First-principles data

* In-doped Σ3 (112)[1$\bar{1}$0] symmetric tilt grain boundary of fcc Rh, solute swapped for a Rh atom 3.6 Å from the plane of the boundary, one per 0.71 nm² of boundary area: DFT-r2SCAN (remark: this method missed its lab check) segregation energy from substitutional solution in bulk rhodium (negative when the solute is bound) -0.04 eV